DFT results

crystal; space group; system; method; remark; ⁷⁵As hyperfine principal component A1 (ordered by increasing magnitude) [MHz]; ⁷⁵As A-tensor principal value (second largest in magnitude) [MHz]; ⁷⁵As principal hyperfine coupling constant of largest magnitude [MHz]
zinc-blende GaAs; F-43m; O on As's site next to Te on As's site, charge +1, spin 1/2, about C1 symmetry, nucleus: As with 4 Ga at 2.42 to 2.46 Å, 2.46 Å from the atom with the most spin; DFT-HSE06; "this charge is never the stable one; the isotropic part lacks core polarization; in a test radical the isotropic part was over 25% off the all-electron value"; 61.1; 65.0; 111